DFT results

With transition-state theory on optB88-vdW//r2SCAN+rVV10, we obtain for the reaction O-H* + MoCl5 → O-MoCl4* + HCl at a full inhibitor layer of bis(dimethylamino)dimethylsilane (bound by SiMe2(NMe2)2 + H* → SiC4H12N* + C2H7N; 1.4 per nm²), less one molecule per cell, on Cu2O(100) model of the Cu native oxide, with 5.6 bridging OH sites per nm² (surface cell area 1.43 nm², p = 10 Pa) (remark: not checked against measurements; with estimated vibrations) an Ea(from adsorbed state, 400 °C) in the Arrhenius rate law of 0.53 eV, a log10 of the rate constant from the adsorbed state in s⁻¹ at 400 °C of 9.2, a base-10 logarithm of the reverse rate coefficient in s⁻¹ at 400 °C of 9.7 and a log10 of the reactive sticking probability at 400 °C of 0.0.

With transition-state theory on rev-vdW-DF2//r2SCAN+rVV10, we obtain for the reaction NMe3 → C3H8N* + H* (by C-H scission; NMe3 = trimethylamine) on bare Ru(0001) (1.01 nm² cell, gas at 10 Pa) (remark: this method missed its lab check on sticking probabilities) an Ea(from adsorbed state, 250 °C) in the Arrhenius rate law of 0.52 eV, a log10 of the rate constant from the adsorbed state in s⁻¹ at 250 °C of 7.9, a base-10 logarithm of the reverse rate coefficient in s⁻¹ at 250 °C of 3.7 and a log10 of the reactive sticking probability at 250 °C of 0.0.